DFT results

When carbon (R-3m, rhombohedral) (+1% [11-20] uniaxial strain) is calculated with GFN1-xTB (tight binding), the energy relative to the unstrained cell is 2.814 meV/atom and the uniaxial stress, positive in tension is 10.42 GPa. When InAlAsSb (Pmm2) (+1% biaxial strain in the (001) plane) is calculated with GGA-PBE, the energy relative to the unstrained cell is 1.171 meV/atom and the mean in-plane stress, positive in tension is 0.729 GPa. We ran SevenNet-l3i5 (machine-learned potential) on LiCrPBr (P3m1, trigonal) ((0001)-plane biaxial strain: +4.5%, cell clamped out of plane) and found that its energy relative to the unstrained cell is 25.11 meV/atom and its mean in-plane stress, positive in tension is 4.447 GPa. When InGaZnO4 (R3m) (-0.8% biaxial strain in the (0001) plane) is calculated with PET-OMat-S+D3(BJ) (machine-learned potential), the energy relative to the unstrained cell is 1.292 meV/atom and the mean in-plane stress, positive in tension is -2.163 GPa. We ran GGA-PBEsol on Mg2LaTaO6 (R-3, rhombohedral) (biaxially strained by -1% in the (0001) plane) and found that its energy relative to the unstrained cell is 2.795 meV/atom and its mean in-plane stress, positive in tension is -3.299 GPa. We ran PET-MAD-S 1.6 (machine-learned potential) on CaIn (Pm-3m, cubic) (-1% [111] uniaxial strain) and found that its energy relative to the unstrained cell is 0.761 meV/atom and its uniaxial stress, positive in tension is -0.897 GPa. We ran DFT-LDA on boron nitride (Fmm2, orthorhombic) ((010)-plane biaxial strain: -3.6%, cell clamped out of plane) and found that its energy relative to the unstrained cell is 87.67 meV/atom and its mean in-plane stress, positive in tension is -48.23 GPa. We ran GFN1-xTB (tight binding) on Ti4AlN3 MAX phase (biaxially strained by +1% in the (0001) plane) and found that its energy relative to the unstrained cell is 2.374 meV/atom and its mean in-plane stress, positive in tension is 3.505 GPa. When Ti4Al2CN (P-3m1, trigonal) (biaxially strained by -2.4% in the (10-10) plane) is calculated with PET-OMAD-S (machine-learned potential), the energy relative to the unstrained cell is 14.96 meV/atom and the mean in-plane stress, positive in tension is -7.812 GPa. We ran GGA-PBEsol on ordered Ge2.5Si0.5N4 (I-4, tetragonal) (biaxially strained by +0.5% in the (001) plane) and found that its energy relative to the unstrained cell is 0.348 meV/atom and its mean in-plane stress, positive in tension is 1.312 GPa. When Ca3ZnF8 (Cmmm, orthorhombic) (biaxially strained by -2.4% in the (100) plane) is calculated with GGA-PBE, the energy relative to the unstrained cell is 9.595 meV/atom and the mean in-plane stress, positive in tension is -4.371 GPa. When CoNiSi2 (P2_1, monoclinic) (-2.4% [100] uniaxial strain) is calculated with PET-OMAD-S (machine-learned potential), the energy relative to the unstrained cell is 4.848 meV/atom and the uniaxial stress, positive in tension is -6.195 GPa. We ran GGA-PBEsol on In8SeS4Te3 (Cmm2) (+1.5% uniaxial strain along [001], other dimensions held) and found that its energy relative to the unstrained cell is 0.633 meV/atom and its uniaxial stress, positive in tension is 0.557 GPa. When ordered ZnS0.5Se0.5 (Pmn2_1, orthorhombic) ((010)-plane biaxial strain: +1.6%, cell clamped out of plane) is calculated with Stillinger-Weber (force field), the energy relative to the unstrained cell is 5.859 meV/atom and the mean in-plane stress, positive in tension is 2.649 GPa. When Dy2Hf2O7 (Fd-3m, cubic) (+1.5% [110] uniaxial strain, lateral dimensions fixed) is calculated with PET-OMat-S (machine-learned potential), the energy relative to the unstrained cell is 2.733 meV/atom and the uniaxial stress, positive in tension is 4.333 GPa. When γ-TiCu (biaxially strained by -0.75% in the (110) plane) is calculated with EAM (force field), the energy relative to the unstrained cell is 1.106 meV/atom and the mean in-plane stress, positive in tension is -1.700 GPa. We ran r²SCAN+D3(BJ) on InGa4AlP6 (R3, rhombohedral) ((0001)-plane biaxial strain: +2%, cell clamped out of plane) and found that its energy relative to the unstrained cell is 10.63 meV/atom and its mean in-plane stress, positive in tension is 3.936 GPa. We ran GFN1-xTB (tight binding) on a nanosheet of W2MoS6 (uniaxial strain εyy = +1.6%, y in-plane and ⊥ shortest lattice vector) and found that its energy relative to the unstrained cell is 2.317 meV/atom and its uniaxial stress, positive in tension is 1.511 N/m. We ran r²SCAN on ordered HgS0.5Se0.5 (P3m1, trigonal) (biaxially strained by -2.4% in the (0001) plane) and found that its energy relative to the unstrained cell is 8.570 meV/atom and its mean in-plane stress, positive in tension is -1.996 GPa. When In7AlP7As (Pm) (+1.5% biaxial strain in the (001) plane) is calculated with MACE-MPA-0 (machine-learned potential), the energy relative to the unstrained cell is 4.921 meV/atom and the mean in-plane stress, positive in tension is 1.971 GPa. When SnSiGeO6 (P1, triclinic) (biaxially strained by +1.6% in the (010) plane) is calculated with GGA-PBEsol, the energy relative to the unstrained cell is 0.915 meV/atom and the mean in-plane stress, positive in tension is 0.841 GPa. When cubic K2SiF6 (Fm-3m) (+2% biaxial strain in the (001) plane) is calculated with DFT-LDA, the energy relative to the unstrained cell is 1.965 meV/atom and the mean in-plane stress, positive in tension is 1.186 GPa. We ran MACE-MPA-0 (machine-learned potential) on NaLiTi2O4 (C2/m, monoclinic) ((001)-plane biaxial strain: +2%, cell clamped out of plane) and found that its energy relative to the unstrained cell is 7.857 meV/atom and its mean in-plane stress, positive in tension is 5.935 GPa. We ran rigid-ion Morse (force field) on magnesium metagermanate (R32, rhombohedral) (biaxially strained by -1.6% in the (11-20) plane) and found that its energy relative to the unstrained cell is 6.237 meV/atom and its mean in-plane stress, positive in tension is -6.541 GPa. When CuNi2O3 (C2/m, monoclinic) (-2.4% [001] uniaxial strain) is calculated with SevenNet-l3i5 (machine-learned potential), the energy relative to the unstrained cell is 3.091 meV/atom and the uniaxial stress, positive in tension is -4.240 GPa. When CuZr (Pm-3m) (-2% biaxial strain in the (111) plane) is calculated with PET-OMat-S (machine-learned potential), the energy relative to the unstrained cell is 7.884 meV/atom and the mean in-plane stress, positive in tension is -3.609 GPa. When CoAuIn2 (Cmmm, orthorhombic) ((100)-plane biaxial strain: +3%, cell clamped out of plane) is calculated with PET-OMat-S (machine-learned potential), the energy relative to the unstrained cell is 17.78 meV/atom and the mean in-plane stress, positive in tension is 4.232 GPa. We ran GGA-PBE on Cd4HgS2Te3 (Cm, monoclinic) (biaxially strained by -1% in the (100) plane) and found that its energy relative to the unstrained cell is 1.424 meV/atom and its mean in-plane stress, positive in tension is -0.619 GPa. We ran PET-OMat-S+D3(BJ) (machine-learned potential) on ordered AlSe0.625S0.375 (Pm, monoclinic) (biaxially strained by +2.4% in the (001) plane) and found that its energy relative to the unstrained cell is 9.408 meV/atom and its mean in-plane stress, positive in tension is 2.577 GPa. We ran MACE-MPA-0 (machine-learned potential) on vanadium(II) oxide (I4/mmm, tetragonal) (sheared by +3.6% between the [110] and [001] axes) and found that its energy relative to the unstrained cell is 2.367 meV/atom and its shear stress is 1.975 GPa. When MgZnF4 (Cmmm) (+1.6% uniaxial strain along [010], other dimensions held) is calculated with DFT-LDA, the energy relative to the unstrained cell is 1.459 meV/atom and the uniaxial stress, positive in tension is 3.437 GPa. We ran PET-MAD-S 1.6 (machine-learned potential) on WC-type molybdenum monophosphide (biaxially strained by -1% in the (0001) plane) and found that its energy relative to the unstrained cell is 3.056 meV/atom and its mean in-plane stress, positive in tension is -3.429 GPa.